{"compound": "Ba6Ni5O15", "space_group": "R32", "method": "DFT (r2SCAN)", "a-axis lattice constant [Å]": 9.929, "cell parameter along the c axis [Å]": 12.74, "lab value": "a = 9.889, c = 12.867 Å"}
{"compound": "TiNiSi4", "space_group": "C2/m", "system": "neutral antisite titanium on the nickel sublattice, 36-atom cell, chemical potentials of the pure elements", "method": "DFT (LDA)", "remark": "doubtful: it includes the strain energy of another functional's geometry", "defect formation energy [eV]": 1.79}
{"compound": "Zr3Fe2Cu", "space_group": "P4/mmm", "system": "(101) surface, 8.9 Å film", "method": "hybrid DFT (HSE06)", "work function Φ [eV]": 3.49}
{"compound": "Fe6GeSi", "space_group": "P4/mmm", "system": "neutral silicon monovacancy, calculated in a cell of 32 atoms", "method": "PBEsol+DMFT", "long-time d-shell moment in the paramagnet (maximum over sites) [μB]": 1.912, "maximum instantaneous local moment of a d shell [μB]": 2.389}
{"compound": "(10-10)-oriented CoPt2Ni surface", "space_group": "R-3m", "system": "7.7-Å-thick slab", "method": "MACE-MPA-0 (machine-learned potential)", "surface energy γ [J/m2]": 1.94}
{"compound": "Cd5SSeTe3", "space_group": "R3m", "system": "(11-20) surface, 4.4 Å film", "method": "hybrid DFT (HSE06)", "VBM depth below vacuum [eV]": 6.08}
{"compound": "ikunolite (Bi4S3)", "system": "neutral bismuth monovacancy (6-fold site), calculated in a cell of 28 atoms", "method": "r²SCAN+D3(BJ)-ATM", "DOS near EF (about ±0.4 eV) [states/eV per atom]": 0.262}
{"compound": "Sr2CaV2O8", "space_group": "Cm", "method": "DFT-PBEsol", "ΔEf [eV/atom]": -2.87}